Calculated properties

monoclinic TiRuS3 in Pc | r²SCAN+rVV10 | mean atomic volume: 17 Å^3/atom
BiGa3O6 in Cmc21 | DFT-r2SCAN | mean atomic volume: 13 Å^3/atom
orthorhombic Nb2HgZn2Al2Si2 in Cmcm | DFT-r2SCAN | mean atomic volume: 16 Å^3/atom
monoclinic LaSmSiO5 in C2/c | DFT-r2SCAN | mean atomic volume: 14 Å^3/atom
tetragonal Fe3PdAl4 in I4/mmm | DFT-r2SCAN | mean atomic volume: 13 Å^3/atom
Ti6Mn6Co3Ga2Si in P-3m1 | DFT-r2SCAN | mean atomic volume: 14 Å^3/atom
cubic AsP in P2_13 | DFT-r2SCAN | mean atomic volume: 22 Å^3/atom
monoclinic VPS3 in C2/m | r²SCAN+rVV10 | mean atomic volume: 19 Å^3/atom